DFT results

| crystal | space group | system | method | result |
|---|---|---|---|---|
| CoN | F-43m | - | vdW-DF3-opt2 | DOS near E_F (about ±0.4 eV) 0.717 states/eV per atom |
| Y3Sc3Zn2N2 | R-3m, rhombohedral | 1 + 1 superlattice | optB88-vdW | DOS near E_F (about ±0.4 eV) 0.820 states/eV per atom |
| Ni3Pd3Cd2 | P-3m1 | 2 + 2 superlattice | rev-vdW-DF2 | DOS near E_F (about ±0.4 eV) 0.993 states/eV per atom; spin polarisation near the Fermi level -38.70 %; largest on-site spin moment 0.516 Bohr magnetons |
| B2 Mo0.5W0.5 | Pm-3m, cubic | 1 + 1 superlattice | optB88-vdW | DOS near E_F (about ±0.4 eV) 0.543 states/eV per atom; Hill shear modulus 132.7 GPa; Young's modulus E in the Hill approximation 344.2 GPa; Poisson's ratio ν_H in the Hill approximation 0.297; aggregate compressional wave velocity V_P 5.613 km s⁻¹; transverse acoustic velocity v_T in polycrystalline form 3.015 km s⁻¹ |
| TaSeS | P3m1 | 3 + 3 superlattice | SCAN+rVV10 | DOS near E_F (about ±0.4 eV) 0.620 states/eV per atom |
| BaSrMg2Si2 | P4mm | - | MN15-L | DOS near E_F (about ±0.4 eV) 0.137 states/eV per atom |
| molybdenum monoarsenide | I41md, tetragonal | - | HSE06 | DOS near E_F (about ±0.4 eV) 0.486 states/eV per atom; Hill shear modulus 105.0 GPa; Young's modulus E in the Hill approximation 270.6 GPa; C11 353.5 GPa; C12 175.3 GPa; C13 147.3 GPa |
| Ca2PtRhSi2 | P-4m2, tetragonal | 1 + 1 superlattice | WC | DOS near E_F (about ±0.4 eV) 0.570 states/eV per atom |
| Ti2Ta2Ru2Co3Ni3 | R3m, rhombohedral | 1 + 1 superlattice | HSE06 | DOS near E_F (about ±0.4 eV) 0.755 states/eV per atom |
| HgZn2SeTe2 | C222, orthorhombic | - | r2SCAN+SOC | DOS near E_F (about ±0.4 eV) 0.038 states/eV per atom |
| Sc3Ru2Co | Cmmm, orthorhombic | - | OFR2 | DOS near E_F (about ±0.4 eV) 0.787 states/eV per atom |
| ZnCdS2 | P4/mmm | 1 + 1 superlattice | PBEsol | DOS near E_F (about ±0.4 eV) 0.227 states/eV per atom |
| Hf2CrCd | P4/mmm, tetragonal | - | r2SCAN | DOS near E_F (about ±0.4 eV) 0.883 states/eV per atom |
| SrIr2B2 | Fddd, orthorhombic | - | OFR2 | DOS near E_F (about ±0.4 eV) 0.193 states/eV per atom |
| Mg2YAg | F-43m | - | MS2 | DOS near E_F (about ±0.4 eV) 0.600 states/eV per atom |
| BaSiGe | P2/m, monoclinic | 1 + 1 superlattice | HSE06 | DOS near E_F (about ±0.4 eV) 0.149 states/eV per atom |
| YSiGe | P6/mmm | 2 + 2 superlattice | PBEsol | DOS near E_F (about ±0.4 eV) 0.501 states/eV per atom |
| Zr2Mn2GaGeC2 | P3m1 | 2 + 2 superlattice | MS1 | DOS near E_F (about ±0.4 eV) 0.399 states/eV per atom; spin polarisation near the Fermi level -25.48 %; largest on-site spin moment 1.683 Bohr magnetons |
| Pd2B | I4/mcm | - | r2SCAN+rVV10 | DOS near E_F (about ±0.4 eV) 0.363 states/eV per atom |
| WNi3 | P4/mmm | - | OFR2 | DOS near E_F (about ±0.4 eV) 1.498 states/eV per atom |
| SnAu | P6/mmm, hexagonal | 1 + 1 superlattice | LDA | DOS near E_F (about ±0.4 eV) 0.511 states/eV per atom |
| YGe3 | Cmcm | - | r2SCAN+SOC | DOS near E_F (about ±0.4 eV) 0.301 states/eV per atom |
| YCo2Ge | Cmcm, orthorhombic | - | r2SCAN | DOS near E_F (about ±0.4 eV) 0.575 states/eV per atom; spin polarisation near the Fermi level -17.92 %; largest on-site spin moment 1.395 Bohr magnetons |
| ordered MnCo2Si0.5Ge0.5 | P4/nmm, tetragonal | 2 + 2 superlattice | LDA | DOS near E_F (about ±0.4 eV) 0.512 states/eV per atom; spin polarisation near the Fermi level 19.37 %; Hill shear modulus 115.2 GPa; Young's modulus E in the Hill approximation 300.4 GPa; largest on-site spin moment 2.950 Bohr magnetons; magnetocrystalline anisotropy energy (MAE, easy axis positive) 0.003 meV per atom |